crystal & system & functional & remark & transition level above valence band of 4H-SiC (0/-1) [eV] \\
\hline
polar-face SiO$_{2}$/4H-SiC structure with one C atom near the interface replaced by B & 1.3 Å from the SiO$_{2}$/4H-SiC(0001) interface (Si face, interface 1), on the SiC side, site bonded to 4 Si & r2SCAN meta-GGA & one site in one model; the same calculation in HSE06 missed its lab check & 0.42 \\